compound; symmetry; case; functional; longitudinal elastic stiffness given to AMSET [GPa]
ilmenite sodium bismuthate; -; -; strained cells' stresses (r²SCAN+rVV10); 116
magnesium hydroxyfluoride; Pnma, orthorhombic; -; strained cells' stresses (r²SCAN+rVV10); 153
NaGaW2O8; P2/c; -; strained cells' stresses (r²SCAN+U); 173
NaBeSb; P63/mmc; temperature: 900, bands: hse06, carriers: holes, doping: 19; strained cells' stresses (r²SCAN+rVV10); 76
Bi2 O1 S2; P4/nmm, tetragonal; temperature: 300, carriers: holes, doping: 19; strained cells' stresses (r²SCAN+rVV10); 113
Na1 Te1 Tl1; P4/nmm, tetragonal; -; strained cells' stresses (r²SCAN+rVV10); 34
Mg4CdSe5; Cmc21; temperature: 900, bands: hse06, carriers: electrons, doping: 19; strained cells' stresses (r²SCAN); 72
Sr8P5I; I-4; -; strained cells' stresses (r²SCAN+rVV10); 74